DFT results

At the DFT (PBEsol) level, Ca₄CoNi₃O₄ (#69) shows a mean atomic volume of 14.1 Å³ per atom.
According to r2SCAN-L, Yb₂Pd₃Ir (#166) has an E_form of -0.79 eV atom⁻¹.
At the vdW-DF-cx level, Sc₂TaBC (#5) (remark: doubtful: it includes the strain energy of another functional's geometry) shows an excess enthalpy over a mechanical mixture of C2/c Sc₂TaC₂ and C2/c Sc₂TaB₂ of -5.159 meV/atom.
According to DFT (r2SCAN), a (010)-oriented La₂GaAl₅ surface (#38) (16.5 Å thick film) has a work function of 3.47 eV.
At the hybrid DFT (HSE06) level, an As-on-Se substitution (As(Se)) (2-fold site) in Ag₂TeSe₄ (#55) (site fraction 1/16) (remark: doubtful: the cells may differ in a second way, such as a distortion that only some of them made, so their differences needn't come from the stated change) shows an electronic DOS in a window of about ±0.4 eV centered on the Fermi energy of 0.278 states/eV per atom.
According to BLYP, Sr₅Mg (#189) has a mean atomic volume of 47.3 Å³ per atom.
At the hybrid DFT (HSE06) level, CaTi₂In₄ (#139) shows a second-order elastic constant C33 of 130.2 GPa, a second-order elastic constant C44 of 41.62 GPa, a highest zone-center phonon frequency of the computed cell of 204.6 cm⁻¹, a VRH Poisson's ratio of 0.263, a longitudinal wave speed c_L in a polycrystal of 4.543 km/s and a polycrystalline transverse sound velocity of 2.577 km/s.
At the MACE-MPA-0 (machine-learned potential) level, Sr₈Sn₆SiGe (#42) shows an E_form of -0.64 eV atom⁻¹.
At the DFT (r2SCAN) level, a neutral Te-on-Ag antisite in AgTl3Te2 (P21/c) (24-atom cell) shows a mean outward displacement of first-shell atoms from the defect site of 0.356 Å and a displacement d_max of the most displaced host atom of 0.968 Å.
At the DFT (r2SCAN) level, the (110) surface of CsRbTe3 (Cmc21) (20.5 Å film) shows an electron affinity (EA) of 3.08 eV.
According to HSE06+D3, a sheet of LaH2I (R-3m) (1 layer) has an electron affinity (EA) of 3.43 eV.
At the r2SCAN+SOC level, a (11-20)-oriented Ti₃AsSe₃ surface (#176) (9.8 Å thick film) (remark: doubtful: it includes the strain energy of another functional's geometry) shows an E_surf of 0.98 J/m².
At the PET-OMAD-S (machine-learned potential) level, a (110)-oriented Au₂Ag₃Cu₂ surface (#65) (12.0 Å thick film) shows an E_surf of 1.30 J/m².
At the r2SCAN+D3(BJ) level, HgO (C2/c) shows a lattice parameter a of 6.378 Å, a cell length b of 3.524 Å and a unit-cell edge length c of 6.606 Å.
According to DFT (r2SCAN), a (100)-oriented Mg₂Cd₃S₅ surface (#119) (4.1 Å thick film) has an ionization potential of 6.39 eV.
According to DFT (r2SCAN), a Ti-on-Ta substitution (Ti(Ta)) in Ta₂Pt₉Al (#123) (site fraction 1/4) has an electronic DOS in a window of about ±0.4 eV centered on the Fermi energy of 0.530 states/eV per atom.
At the r2SCAN+D3(BJ)-ATM level, a Zn-on-Hg substitution (Zn(Hg)) (site 3 of 5) in CdHg₅Te₆ (#1) (site fraction 1/10) shows a computed gap between the highest occupied and lowest unoccupied levels of 0.000 eV.
At the MS-B86bl level, hcp aluminium shows an electronic DOS in a window of about ±0.4 eV centered on the Fermi energy of 0.411 states/eV per atom.
At the GFN1-xTB (tight binding) level, zinc-blende BP (F-43m) shows a computed widest band gap in the vicinity of the Fermi level of 2.084 eV and a computed gap between the highest occupied and lowest unoccupied levels of 2.084 eV. In the lab, BP (F-43m) shows a band gap of 2.1 eV (zincblende, 300 K).
At the DFT (r2SCAN) level, the (100) surface of NbCoAl (Pnma) (6.0 Å film) shows a mean nearest-neighbor separation of 2.412 Å, a slab thickness d between the centres of the outermost atoms of 5.569 Å and a shortest interatomic distance of 2.393 Å.
According to MACE-MPA-0 (machine-learned potential), a (010)-oriented Co₆GaAl₅ surface (#65) (12.0 Å thick film) has an E_surf of 2.09 J/m².
At the r2SCAN+rVV10 level, the (10-10) surface of SrRuGe3 (P63/mmc) (10.6 Å film) shows an electronic DOS in a window of about ±0.2 eV centered on the Fermi energy of 0.605 states/eV per atom.
According to vdW-DF2, a Sb-on-Bi substitution (Sb(Bi)) in RbInBiH (#160) (site fraction 1/8) (remark: doubtful: it includes the strain energy of another functional's geometry) has a ΔE_sub of -0.19 eV.
According to hybrid DFT (HSE06), a Pd-on-In substitution (Pd(In)) in alpha′-Ag₃In (site fraction 1/8) (remark: doubtful) has a ΔE_sub of -0.37 eV.